First-principles data

Crystal & Symmetry & Case & Method & Average O–Hf bond length (3 bonds) for the defect O atom farther from its nearest Hf [Å] & Average distance to 2 neighbouring Hf atoms from the defect O whose closest Hf is nearer [Å] & Total spin magnetic moment [μ_B] \\
\hline
HfO2 & Pca21 & interstitial O next to interstitial O, charge -4, at a 3-fold site of O, C1 symmetry & r²SCAN & 2.061 & 2.045 & 0 \\